{"compound": "AgCaPdZn", "space_group": "R3m, No. 160", "system": "(11-20) slab, 8.8 Å thick layer", "method": "r²SCAN", "density of states within about 0.2 eV of the Fermi level [states/eV per atom]": 0.422}
{"compound": "HfN4Zr3", "space_group": "P-6m2, No. 187", "system": "neutral Hf-on-Zr antisite (site 2 of 2), 32-atom simulation cell", "method": "PBEsol", "density of states within about 0.4 eV of the Fermi level [states/eV per atom]": 0.258}
{"compound": "AuMg8Rh3", "space_group": "C2/m, No. 12", "method": "PBEsol", "density of states within about 0.4 eV of the Fermi level [states/eV per atom]": 0.359, "energy of mixing from Mg2Rh and Mg2Au in the I4/mmm structure [meV/atom]": 7.259}
{"compound": "ZrTi2SiO8", "space_group": "Cmmm", "method": "N12", "remark": "doubtful: it includes the strain energy of another functional's geometry", "energy of formation [eV/atom]": -2.93}
{"compound": "strontium tellurate", "space_group": "I41/a, No. 88", "system": "neutral Sr vacancy, 24-atom simulation cell", "method": "HSE06", "computed gap between filled and empty levels [eV]": 0.000, "net spin moment of the cell [μB]": 2, "largest spin moment on one atom [μB]": 0.444}
{"compound": "LaSi2SrZn2", "system": "slab model of the (11-20) surface, ~8 Å thick, indexed on the ordered crystal's axes, outermost La replaced by Ce", "method": "PBEsol", "density of states within about 0.2 eV of the Fermi level [states/eV per atom]": 1.044, "spin polarisation near the Fermi level [%]": 46.74, "largest spin moment on one atom [μB]": 0.755}
{"compound": "IrNb", "space_group": "Pmma, No. 51", "system": "Ti incorporated on the Nb sublattice (site 2 of 2), substituted fraction x = 1/12", "method": "r²SCAN", "substitution energy [eV]": -0.43}
{"compound": "CrCu2Se4", "system": "Al incorporated on the Cu sublattice in a sheet, substituted fraction x = 1/8", "method": "HSE06", "remark": "doubtful", "electron affinity [eV]": 5.38}